DFT results

| formula | case | functional | remark | stable charge state at the VBM of amorphous InGaZn4O7 [e] | stable charge state with the Fermi level at the conduction band minimum of a-InGaZn4O7 [e] |
|---|---|---|---|---|---|
| V_O with 2 N substituting for 2 adjacent O, near the amorphous Al2O3/amorphous InGaZn4O7 interface | z = 0.1 Å into amorphous Al2O3, with z = 0 at interface 1 | TASK | one site in one model; shallow levels aren't counted; the defect moves or rebonds away from this site; includes a wider rearrangement of the stack | 4 | 0.00 |
| extra O atom at an interstitial site near the amorphous HfO2/amorphous InGaZn4O7 interface | 2.8 Å into the amorphous InGaZn4O7 from interface 1, bonded to 1 In + 1 O + 1 Zn at charge +1, bonded to 1 Ga + 3 Zn at charge -2 | r2SCAN | one site in one model; shallow levels aren't counted; its depth differs with its charge | 1 | -2 |